Calculated properties

Crystal  Symmetry  Case  Theory  Remark  Result
silicon-I  -  gold-aluminum pair (Au(Si)–Al(Si)), charge +1, spin 1/2, about Cs symmetry, nucleus: Si with 3 Si at 2.34 to 2.36 Å and 1 Al at 2.42 Å, 6.13 Å from the atom with the most spin  DD-PBE0 on HSE06 geometries  -  net spin on the atom (in its Voronoi cell) 0.038 electrons
4H-silicon carbide  -  substitutional iron on the silicon site (Fe(Si)), 4H polytype, charge +2, spin 1, on the hexagonal site of Si, about C3v symmetry, nucleus: Si with 4 C at 1.88 to 1.89 Å, 5.33 Å from the atom with the most spin, mean of 9 alike  PBEsol on HSE06 geometries  may be spin-contaminated  net spin on the atom (in its Voronoi cell) 0.000 electrons
β-Si3N4  P63/m  C on Si's site next to C on Si's site, charge -1, spin 1/2, about C1 symmetry, nucleus: Si with 4 N at 1.73 to 1.78 Å, 2.99 Å from the atom with the most spin  r2SCAN on HSE06 geometries  this charge is never the stable one  net spin on the atom (in its Voronoi cell) 0.015 electrons
quartz (silica)  #154  magnesium-boron pair (Mg(Si)–B(Si)), charge -2, spin 1/2, about C1 symmetry, nucleus: Si with 4 O at 1.59 to 1.62 Å, 3.48 Å from the atom with the most spin  DD-PBE0 on HSE06 geometries  -  net spin on the atom (in its Voronoi cell) 0.001 electrons
monoclinic hafnium oxide  -  nitrogen-aluminum pair (N(O)–Al(Hf)), charge +1, spin 1/2, on the O site with 3 Hf at a mean 2.08 Å, about C1 symmetry, nucleus: Hf with 6 O at 2.06 to 2.24 Å and 1 N at 2.14 Å, 2.14 Å from the atom with the most spin  DD-PBE0 on HSE06 geometries  this charge is never the stable one  net spin on the atom (in its Voronoi cell) -0.009 electrons
zinc-blende SiGe  F-43m  vacancy of Si next to interstitial H, an ordered alloy, charge -1, spin 1, about C3v symmetry, nucleus: Si with 4 Ge at 2.40 Å, 2.4 Å from the atom with the most spin, mean of 3 alike  hybrid DFT (HSE06)  -  net spin on the atom (in its Voronoi cell) 0.026 electrons; net p spin on the atom (in its PAW sphere) 0.004 electrons; net d spin on the atom (in its PAW sphere) 0.002 electrons
C  Fd-3m  interstitial C, charge -1, spin 1/2, about C2v symmetry, nucleus: C with 3 C at 1.30 to 1.41 Å, part of the defect and with the most spin  r2SCAN on HSE06 geometries  -  net spin on the atom (in its Voronoi cell) 0.664 electrons
wurtzite GaN  P63mc  Si on Ga's site next to a vacancy of Ga, charge -1, spin 1/2, about C1 symmetry, nucleus: Si with 4 N at 1.69 to 1.81 Å, part of the defect, 5.15 Å from the atom with the most spin  r2SCAN on HSE06 geometries  -  net spin on the atom (in its Voronoi cell) 0.000 electrons
sinoite (disilicon dinitride oxide)  -  substitutional iron on the silicon site (Fe(Si)), charge +1, spin 3/2, about C1 symmetry, nucleus: Si with 1 O at 1.61 Å and 3 N at 1.71 to 1.75 Å, 3.04 Å from the atom with the most spin  hybrid DFT (HSE06)  the ground state is unsure  net spin on the atom (in its Voronoi cell) 0.013 electrons; net s spin on the atom (in its PAW sphere) 0.003 electrons; net p spin on the atom (in its PAW sphere) 0.007 electrons; net d spin on the atom (in its PAW sphere) 0.002 electrons